Computed values

CoPtNi [P3m1] | PET-OMat-S (machine-learned potential) | formation energy -0.01 eV/atom
TaTiNb2C2 [P3m1], 1/1 SL | SCAN | density of states within about 0.4 eV of the Fermi level 0.527 states/eV per atom
V2GaN [P63/mmc] | DFT-PBE | lattice constant a 2.920 Å | lattice constant c 12.75 Å | density 6.545 g/cm³ | mean distance to the nearest neighbour 2.175 Å | mean distance from N to its 6 nearest neighbours 1.998 Å; vs measured: c = 12.93 Å (Cr2AlC type)
MoGeSi [I4mm] | PBE+SOC | density of states within about 0.4 eV of the Fermi level 0.178 states/eV per atom
WVN2 [Pmma] | PET-OMat-S (machine-learned potential) | volume 9.5 Å³/atom
Hg2Zn2Se2TeS [P3m1], 1/1 SL | DFT-PBEsol | elastic constant C44 15.72 GPa | Poisson's ratio (Hill average) 0.350 | longitudinal speed of sound in a polycrystal 3.389 km/s | transverse speed of sound in a polycrystal 1.630 km/s | elastic Debye temperature 184.3 K
Al2Ga2PAs2Sb [Cm], 2/2 SL | DFT-PBE | volume 24.5 Å³/atom
SnGe3TeSe2S [Pm], 1/1 SL | rev-vdW-DF2 | mean distance from S to its 3 nearest neighbours 2.606 Å | mean distance from Te to its 3 nearest neighbours 2.769 Å
SnSSe, atomically thin sheet | r2SCAN+D3(BJ) (remark: doubtful) | ionization energy 6.36 eV
Sc2SeTe2, atomically thin sheet, bilayer, parallel stacking, Te over Sc | PBE+D3(BJ) (remark: doubtful) | electron affinity 4.85 eV
WSSe, atomically thin sheet, bilayer, parallel stacking, S over Se | DFT (LDA) (remark: doubtful) | electron affinity 3.59 eV
Hf2Ti2CN [I-4m2], 1 + 1 superlattice | DFT (LDA) | theoretical band gap 0.00 eV
CuPt-ordered In2AsSb | AM05 | density of states within about 0.4 eV of the Fermi level 0.071 states/eV per atom
tetragonal tungsten disilicide | PET-MAD-S 1.6 (machine-learned potential) | bulk modulus 204 GPa; vs measured: bulk modulus 222 GPa
FeNiB2 [P21/m], 2/2 SL | WC | theoretical band gap 0.00 eV
HfTiSi2O8 [Cmmm], 1/1 SL | DFT-PBE | mean electron effective mass 0.77 m_e